First-principles data

cesium lead triiodide (CsPbI3) (space group P4/mbm, no. 127) / r2SCAN meta-GGA / theoretical band-gap energy: 1.67 eV
C2SiTi (space group P63mc, no. 186) / GGA-PBEsol / direction-averaged hole mass m_h (harmonic mean): 0.563 m_e
H-phase AlCTi2 / PET-OMat-S (machine-learned potential) / enthalpy of formation: -0.74 eV/atom
AsIn8PSb6 (space group Imm2, no. 44), uniaxial [100] strain of +1.5%, laterally clamped / PET-OMAD-S (machine-learned potential) / strain energy: 1.733 meV atom⁻¹ / uniaxial stress (+ tensile, − compressive): 1.101 GPa